Calculated properties

- complex between the products RhCl2I and HCl of the gas-phase RhCl3 + HI protolysis, singlet: ωB97X-D3(BJ) H-Cl bond distance (bond that forms during the reaction) 1.30 Å, Mayer bond order for the hydrogen–chlorine bond established in the course of the reaction 0.91
- gas-phase reaction HfCl4 + Si(OH)(NH2)3 → Hf(OSi(NH2)3)Cl3 + HCl, second reactant: a molecular model of a silanol on nitride; surface modeled: silicon nitride: ωB97X-D3(BJ) r(H–Cl) for the bond formed in the second product 1.28 Å, MBO(H–Cl) for the new bond in the second product 0.99
- the reactant complex of the gas-phase protolysis WOCl4 + (CH3)3CNH2 → WO((CH3)3CNH)Cl3 + HCl, singlet: ωB97X-D3(BJ) H-Cl bond distance (bond that forms during the reaction) 2.78 Å, Mayer bond order for the hydrogen–chlorine bond established in the course of the reaction 0.00
- the reactant complex of the gas-phase protolysis CoCl2 + HI → CoClI + HCl, quartet: ωB97X-D3(BJ) H-Cl bond distance (bond that forms during the reaction) 3.33 Å, Mayer bond order for the hydrogen–chlorine bond established in the course of the reaction 0.00
- gas-phase reaction HCl + cyclo[CH2SiH2CH2SiH2] → CH3SiH2CH2SiH2Cl, second reactant: a molecular model of a carbosilane ring of two Si; surface modeled: a low-k organosilicate: ωB97X-D3(BJ) reacting H-Cl bond length in reactant 1 1.28 Å, Mayer's bond order for the reacting hydrogen-chlorine bond in the first-listed reactant 0.99, separation between the Si and C atoms of the second reactant's reacting bond 1.89 Å, MBO of the reacting Si–C bond in reactant 2 1.03, Si Hirshfeld charge (reaction site, second reactant) 0.34 e
- the transition state of the gas-phase reaction HCl + Si(NH2)4 → NH3 + SiCl(NH2)3, singlet path, step 2 of 2; second reactant: a molecular model of an amino group; surface modeled: silicon nitride: ωB97X-D3(BJ) H-Cl bond length (bond that breaks during the reaction) 2.16 Å, MBO(H–Cl) for the bond broken during the reaction 0.14, Si-N bond length (bond that breaks during the reaction) 1.90 Å, MBO(Si–N) for the bond broken during the reaction 0.74, H-N bond distance (bond that forms during the reaction) 1.03 Å, Mayer bond order for the hydrogen–nitrogen bond established in the course of the reaction 0.89
- transition state of the gas-phase reaction HfCpCl3 + Si(NH2)4 → Hf(NHSi(NH2)3)CpCl2 + HCl, singlet path; second reactant: a molecular model of an amino group; surface modeled: silicon nitride: ωB97X-D3(BJ) (remark: another of the model's groups binds in the highest saddle, which may lie too low) H-Cl distance (forming bond) 1.39 Å, Mayer bond order of the forming H-Cl bond 0.74
- initial complex formed between PtCl2(CO)2 and N2H4 in the gas phase before protolytic cleavage to Pt(NH2NH)Cl(CO)2 and HCl, singlet: ωB97X-D3(BJ) H-Cl bond distance (bond that forms during the reaction) 2.54 Å, Mayer bond order for the hydrogen–chlorine bond established in the course of the reaction 0.05
- the gas-phase reaction HCl + cyclo[OSiH2OSiH2OSiH2OSiH2] → HOSiH2OSiH2OSiH2OSiH2Cl, second reactant: a molecular model of a siloxane ring of four Si; surface modeled: silica: ωB97X-D3(BJ) H–Cl distance in the product (broken bond) 4.16 Å, Mayer bond order between the formerly bonded H and Cl atoms in the product 0.00, length of the newly formed H–O bond in the product 0.96 Å, Mayer bond order (MBO) of the newly formed H–O bond in the product 0.93, length of the newly formed Si–Cl bond in the product 2.06 Å, Mayer bond order (MBO) of the newly formed Si–Cl bond in the product 1.10
- the product complex of the gas-phase reaction HCl + Si(OCH3)(OSiH3)3 → CH3OH + SiCl(OSiH3)3, singlet; second reactant: a molecular model of a methoxy group; surface modeled: silica: ωB97X-D3(BJ) H-Cl bond length (bond that breaks during the reaction) 2.59 Å, MBO(H–Cl) for the bond broken during the reaction 0.03, Si-O bond length (bond that breaks during the reaction) 3.11 Å, MBO(Si–O) for the bond broken during the reaction 0.00, H-O bond distance (bond that forms during the reaction) 0.97 Å, Mayer bond order for the hydrogen–oxygen bond established in the course of the reaction 0.95
- pre-reactive complex for the silylation reaction ScCl3 + SiH2Cl2 → Sc(SiHCl2)Cl2 + HCl in the gas phase, singlet: ωB97X-D3(BJ) H-Cl bond distance (bond that forms during the reaction) 3.07 Å, Mayer bond order for the hydrogen–chlorine bond established in the course of the reaction 0.00
- the reactant complex of the gas-phase reaction HfCl4 + Si(NH2)(OSiH3)3 → Hf(NHSi(OSiH3)3)Cl3 + HCl, singlet; second reactant: a molecular model of an amino group on oxide; surface modeled: silicon oxynitride: ωB97X-D3(BJ) H-Cl bond distance (bond that forms during the reaction) 2.79 Å, Mayer bond order for the hydrogen–chlorine bond established in the course of the reaction 0.00
- reactant complex of the gas-phase protolysis CuCl + HN(CH3)2 → Cu(N(CH3)2) + HCl, singlet: ωB97X-D3(BJ) H-Cl bond distance (bond that forms during the reaction) 4.44 Å, Mayer bond order for the hydrogen–chlorine bond established in the course of the reaction 0.00
- gas-phase reaction MoOCl4 + Si(OOH)(OSiH3)3 → MoO(OOSi(OSiH3)3)Cl3 + HCl, second reactant: a molecular model of a hydroperoxide; surface modeled: silica: ωB97X-D3(BJ) r(H–Cl) for the bond formed in the second product 1.28 Å, MBO(H–Cl) for the new bond in the second product 0.99
- transition state of the gas-phase reaction HfCpCl3 + B(OH)(OSiH3)2 → Hf(OB(OSiH3)2)CpCl2 + HCl, singlet path; second reactant: a molecular model of boron's hydroxyl; surface modeled: silica: ωB97X-D3(BJ) H-Cl distance (forming bond) 1.40 Å, Mayer bond order of the forming H-Cl bond 0.72
- initial complex formed between ZrCl4 and H2O2 in the gas phase before protolytic cleavage to Zr(OOH)Cl3 and HCl, singlet: ωB97X-D3(BJ) H-Cl bond distance (bond that forms during the reaction) 2.31 Å, Mayer bond order for the hydrogen–chlorine bond established in the course of the reaction 0.07
- the transition state of the gas-phase protolysis MoO2Cl2 + CH3OH → MoO2(CH3O)Cl + HCl, singlet path: ωB97X-D3(BJ) H-Cl distance (forming bond) 1.47 Å, Mayer bond order of the forming H-Cl bond 0.62
- the reactant complex of the gas-phase protolysis WCl5 + (CH3)3CNH2 → W((CH3)3CNH)Cl4 + HCl, doublet: ωB97X-D3(BJ) H-Cl bond distance (bond that forms during the reaction) 2.67 Å, Mayer bond order for the hydrogen–chlorine bond established in the course of the reaction 0.00
- activated complex in the gas-phase protolytic reaction between SiH2Cl2 and N2H4 that yields SiH2ClNHNH2 and HCl, singlet path: ωB97X-D3(BJ) H-Cl distance (forming bond) 1.63 Å, Mayer bond order of the forming H-Cl bond 0.50
- pre-reactive complex for the silylation reaction MoCl4 + SiH4 → Mo(SiH3)Cl3 + HCl in the gas phase, triplet: ωB97X-D3(BJ) H-Cl bond distance (bond that forms during the reaction) 2.63 Å, Mayer bond order for the hydrogen–chlorine bond established in the course of the reaction 0.00
- reactant complex of the gas-phase reaction WCl5 + cyclo[NHSiH2NHSiH2] → W(cyclo[NSiH2NHSiH2])Cl4 + HCl, doublet; second reactant: a molecular model of a silazane ring of two Si; surface modeled: silicon nitride: ωB97X-D3(BJ) H-Cl bond distance (bond that forms during the reaction) 2.56 Å, Mayer bond order for the hydrogen–chlorine bond established in the course of the reaction 0.00
- transition state of the gas-phase reaction SiCl3(CH2CH2CH3) + cyclo[NHSiH2NHSiH2] → SiCl2(CH2CH2CH3)(cyclo[NSiH2NHSiH2]) + HCl, singlet path; second reactant: a molecular model of a silazane ring of two Si; surface modeled: silicon nitride: ωB97X-D3(BJ) H-Cl distance (forming bond) 1.86 Å, Mayer bond order of the forming H-Cl bond 0.31
- the transition state of the gas-phase reaction WCl5 + Si(OH)(CH3)(OSiH3)2 → W(OSi(CH3)(OSiH3)2)Cl4 + HCl, doublet path; second reactant: a molecular model of a silanol beside a methyl; surface modeled: a low-k organosilicate: ωB97X-D3(BJ) H-Cl distance (forming bond) 1.49 Å, Mayer bond order of the forming H-Cl bond 0.60
- gas-phase reaction HCl + cyclo[OSiH2OSiH2] → HOSiH2OSiH2Cl, second reactant: a molecular model of a siloxane ring of two Si; surface modeled: silica: ωB97X-D3(BJ) H–Cl distance in the product (broken bond) 2.95 Å, Mayer bond order between the formerly bonded H and Cl atoms in the product 0.00, length of the newly formed H–O bond in the product 0.96 Å, Mayer bond order (MBO) of the newly formed H–O bond in the product 0.93, length of the newly formed Si–Cl bond in the product 2.07 Å, Mayer bond order (MBO) of the newly formed Si–Cl bond in the product 1.09